First-principles data

rev-vdW-DF2 predicts that CH$_2$OH(ads) on Rh(211) has a shortest bond from adsorbate C to surface Rh of 2.04 Å, a shortest bond from adsorbate O to surface Rh of 2.23 Å, a C-H bond length within the adsorbate of 1.10 Å, a C-O bond length within the adsorbate of 1.44 Å and a O-H bond length within the adsorbate of 0.99 Å.